La1 O6 Sb1 Zr1 in P312, (11-20) surface plane, thickness t = 8.1 Å
functional: DFT (r2SCAN)
surface energy: 1.32 J/m²

Co2Pt2Ni3 in C2/m, (100) surface, 12.0 Å film
functional: BEEF-vdW
remark: doubtful: it includes the strain energy of another functional's geometry
surface energy: 2.25 J/m²

AgCu3 in P4/mmm, (110) surface, 9.5 Å film
functional: BEEF-vdW
remark: doubtful: it includes the strain energy of another functional's geometry
surface energy: 1.06 J/m²

NpRu2Si2 in I4/mmm, (100) surface, 8.2 Å film
functional: DFT-PBEsol
surface energy: 2.34 J/m²